{"compound": "w-Al₀.₂₅₀In₀.₇₅₀N with a 180° domain wall on (101̄0)", "system": "inversion domain boundary of zigzag IDB* type, one randomly generated alloy arrangement with 216 sites", "method": "r2SCAN+rVV10", "mean In bond length inside a domain [Å]": 2.150, "mean Al bond length inside a domain [Å]": 1.925, "avg. In bond length, DW region [Å]": 2.146, "avg. Al bond length, DW region [Å]": 1.917}